We ran r²SCAN on ordered Sr0.5Ca0.5RhSi in P4mm, tetragonal (remark: metallic, and in good metals electrons carry most of the heat) and found that its B/G ratio is 1.18, its longitudinal wave velocity is 4.36 km s⁻¹, its v_t is 2.75 km s⁻¹, its average speed of sound is 3.03 km s⁻¹, its T_D is 320 K and its theoretical minimum κ_L is 0.69 W/m-K.
We ran r²SCAN on Y5CuIn4 in P4/mmm, tetragonal and found that its plasma frequency is 3.33 eV, its r.m.s. Fermi speed is 4.26 ×10⁵ m/s, its interconnect figure of merit ρλ is 22.3 ×10⁻¹⁶ Ω m², its minimum unscreened plasma frequency is 2.31 eV, its maximum plasma frequency is 3.73 eV and its ρ × λ (best axis) is 18.5 ×10⁻¹⁶ Ω m².
When GdNpSe4 in Imm2 is calculated with r²SCAN+rVV10, the net magnetization is 0.00 μB/atom.
We ran r²SCAN on Ca2LaSiN in P4/mmm, tetragonal and found that its absorptive part of the interband relative permittivity at 3 eV is 12 and its absorptive part of the interband relative permittivity at 5 eV is 7.0.
When C10H16BrCuN4Se2 in C2/c, monoclinic is calculated with r²SCAN+rVV10 shifted to the HSE06 gap, the zero-frequency electronic refractive index is 1.82, the ε_∞ is 3.30, the refractive index at a wavelength of 589 nm is 1.87, the long-wavelength Δn is 0.255, the birefringence at 589 nm is 0.296 and the ν_d is 22.
When Rb2UTe4 in I4/mmm, tetragonal is calculated with r²SCAN+rVV10, the mean Rb Bader volume is 32.1 Å3, the mean U Bader volume is 20.8 Å3 and the mean Te Bader volume is 53.6 Å3.
When Sr2IrPt3Sb4 in P-4m2, tetragonal is calculated with r²SCAN, the electronic density of states N(E_F) with SO coupling is 0.55 per eV per atom.
We ran r²SCAN on EuMnOSe in Cmc21, orthorhombic and found that its shear modulus G is 28.1 GPa, its Young's modulus (Y) is 73.1 GPa, its negative ratio of transverse to axial strain is 0.30, its density ρ is 5.99 g/cm³, its bulk modulus is 61.4 GPa and its universal anisotropic index is 0.92.
When tetragonal YC2 in I4/mmm, tetragonal is calculated with r²SCAN, the opaque-surface solar absorptance α_sol is 12 %, the VLT (10 nm film) is 83 %, the spectral extent of optical hyperbolicity is 0.27 eV and the average imaginary part of the interband relative permittivity (800–2500 nm) is 0.98.
When PdPtZn6 in Fmmm, orthorhombic is calculated with r²SCAN, the absorptive part of the interband relative permittivity at 0.5 eV is 62, the absorptive part of the interband relative permittivity at 0.75 eV is 48, the absorptive part of the interband relative permittivity at 1 eV is 42, the absorptive part of the interband relative permittivity at 1.25 eV is 31, the absorptive part of the interband relative permittivity at 1.5 eV is 22 and the absorptive part of the interband relative permittivity at 2 eV is 13.
When SrSnTeSe in Pmm2, orthorhombic is calculated with r²SCAN+rVV10, the electric field gradient V_zz at Te is 26.4 ×10²¹ V/m², the Te quadrupolar asymmetry parameter η_Q is 0.29, the electric field gradient V_zz at Se is -19.3 ×10²¹ V/m² and the Se quadrupolar asymmetry parameter η_Q is 0.59.
We ran r²SCAN shifted to the HSE06 gap + SOC on ordered Cs0.5Rb0.5PbAs in P3m1, trigonal and found that its calculated onset–gap separation (E_onset − E_gap) is 0.07 eV, its direct optical absorption onset E_onset at 10 μm⁻¹ is 1.51 eV, its α at 589 nm (direct transitions only) is 22 per μm and its η_max of an ideal 0.5 μm thick solar cell (direct transitions only) is 12.1 %.